DFT results

Within PBEsol, Pt2ZnAg (space group P4/mmm) (-3% biaxial strain in the (001) plane, other dimensions held) is found to have a near-Fermi-level density of states (DOS, window half-width ≈ 0.2 eV) of 0.514 states/eV per atom, a ΔE vs. the undeformed cell of 40.27 meV atom⁻¹ and a mean in-plane stress (negative in compression) of -15.44 GPa.
Within PBE, HfTi3Si2Ge2 (space group #6) (3 GPa) is found to have a near-Fermi-level density of states (DOS, window half-width ≈ 0.2 eV) of 0.286 states/eV per atom.
Within AM05, Nb2CN (space group #123) (biaxial ε_∥ = +1%, (001) plane) is found to have a near-Fermi-level density of states (DOS, window half-width ≈ 0.2 eV) of 0.448 states/eV per atom and a ⟨v_F⟩ of 7.874 10⁵ m/s.
Within PBE, PdCoOSe (space group #160) is found to have a near-Fermi-level density of states (DOS, window half-width ≈ 0.2 eV) of 0.701 states/eV per atom and a ⟨v_F⟩ of 1.924 10⁵ m/s.
Within LDA, VS2 (space group #136) is found to have a near-Fermi-level density of states (DOS, window half-width ≈ 0.2 eV) of 0.785 states/eV per atom.
TiReS4 (space group #187) (lattice fixed to that of WReS4) was studied in rev-vdW-DF2, where its near-Fermi-level density of states (DOS, window half-width ≈ 0.2 eV) equals 0.729 states/eV per atom, its spin polarisation of the electronic states near the Fermi level equals 23.69 % and its maximum local spin moment equals 0.429 μ_B.
Within rev-vdW-DF2, RuCuNb2 (space group #123) is found to have a near-Fermi-level density of states (DOS, window half-width ≈ 0.2 eV) of 0.788 states/eV per atom and a ⟨v_F⟩ of 3.351 10⁵ m/s.
Within PBE, Sr2ZrRuO6 (space group #123) (4 GPa) (remark: doubtful) is found to have a near-Fermi-level density of states (DOS, window half-width ≈ 0.2 eV) of 0.296 states/eV per atom and a maximum local spin moment of 1.330 μ_B.